First-principles data

Crystal	Space group	Method	Theoretical direct band gap [eV]	Hole effective mass (harmonic mean over directions) [m₀]	Hill shear modulus [GPa]	VRH Young's modulus [GPa]	Elastic tensor component C11 [GPa]	Elastic tensor component C12 [GPa]
barium copper cadmium arsenide Ba3Cu2Cd2As4	No. 164	HSE06	0.886	0.148	33.83	83.19	104.5	29.96